AgCuIn4 (I422), neutral In vacancy, 24-atom cell / GGA-PBEsol / average outward breathing displacement of the defect's nearest neighbours: -0.052 Å / maximum host-atom displacement Δr_max: 0.312 Å
Ge2SiN4 (Imma), neutral germanium-site vacancy (VGe) (4-fold site), 28-atom cell / GGA-PBE (remark: doubtful: the cell, or its vacuum, may be too small for this result) / average outward breathing displacement of the defect's nearest neighbours: 0.271 Å / maximum host-atom displacement Δr_max: 0.413 Å